Calculated properties

| Compound | Space group | Case | Method | Remark | Highest zone-center phonon [cm-1] |
|---|---|---|---|---|---|
| GaAlPAs | Pmm2, orthorhombic | under biaxial strain of -1% in the (001) plane | PBEsol | without LO-TO splitting | 426 |
| Be4CdTe5 | I-4m2, tetragonal | - | GFN1-xTB (tight binding) | without LO-TO splitting | 635 |
| CaCoNiSi2 | P4_2/mmc, tetragonal | - | MACE-MPA-0 (machine-learned potential) | without LO-TO splitting | 310 |
| MoAu3 | I4/mmm, tetragonal | - | SevenNet-0 (machine-learned potential) | without LO-TO splitting | 129 |
| C3H5AuFN | P21/m | - | rVV10 | without LO-TO splitting | 3060 |
| Mn2W7 | P-3m1, trigonal | - | PET-OMat-S (machine-learned potential) | without LO-TO splitting | 208 |
| RbNaMoF6 | P312, trigonal | - | r²SCAN | without LO-TO splitting | 593 |
| C12H10Cl2CdN2O4 | P-1, triclinic | - | rVV10 | without LO-TO splitting | 3124 |